Simulation summary

1. monoclinic ZrO2 [P21/c], Ru on Zr's site, charge -3, spin 1/2, about C1 symmetry, nucleus: Zr with 7 O at 1.98 to 2.30 Å, 3.65 Å from the atom with the most spin: HSE06 (remark: hardly checked against measurements for such a metal; this charge is never the stable one; the isotropic part is numerically unsure by about 3 MHz; the isotropic part lacks core polarization) ⁹¹Zr Fermi contact term A_iso 2.50 MHz
2. ordered Hf0.5Zr0.5O2 [#7], La substituting for Hf paired with Mg substituting for Hf, polar orthorhombic phase, Hf and Zr in alternate (001) planes, charge 0, spin 1/2, about C1 symmetry, nucleus: Zr with 7 O at 2.05 to 2.27 Å, 2.09 Å from the atom with the most spin: HSE06 (remark: a lower, rearranged state exists; the isotropic part is numerically unsure by about 3 MHz; the isotropic part lacks core polarization) ⁹¹Zr Fermi contact term A_iso 14.6 MHz